Simulation summary

formula & symmetry & system & method & surface energy [J/m2] \\
\hline
La1 Mg1 Pd4 Sc2 (11$\bar{2}$0) & R$\bar{3}$m & 11.4-Å-thick slab & PBEsol & 1.26 \\
B1 Mg1 (11$\bar{2}$0) & R$\bar{3}$m & 9.4-Å-thick slab & r²SCAN & 1.68 \\